DFT results

dried amorphous SiO2, with strained, exposed Si and 1.4 free OH per nm², reaction [C2H6N]* + MoO2Cl2 → Cl* + [C2H6N]MoO2Cl at a full inhibitor layer of (dimethylamino)trimethylsilane (bound by SiMe3(NMe2) → SiC3H9* + C2H6N*; 0.7 per nm²), 1.45 nm² cell by rev-vdW-DF2//r2SCAN+rVV10 (remark: not checked against measurements; one patch of a glass that a learned potential made; the slab has a lower form) => transition-state energy (relative to the separated reactants) 1.24 eV, activation barrier (from the adsorbed state) 1.99 eV, reaction energy (from the separated reactants to the adsorbed products) -0.62 eV, reaction energy (from the separated reactants to the separated products) 0.03 eV